Cu<sub>2</sub>NiSn (space group No. 160), 10 GPa | AM05 | calculated band gap: 0.00 eV
Mn<sub>3</sub>Ge (space group No. 194) | DFT-PBEsol | net magnetic moment: 1.11 μB per atom [experiment: Mn3Ge (D0_22, I4/mmm): saturation moment per atom 0.23 μB (298 K, composition Mn3.4Ge)]
V<sub>3</sub>Cr<sub>5</sub> (space group No. 123), biaxially strained by +1% in the (110) plane | optB86b-vdW | density of states within about 0.2 eV of the Fermi level: 0.626 states/eV per atom
NbAu<sub>4</sub> (space group No. 87) | hybrid DFT (HSE06) | calculated band gap: 0.00 eV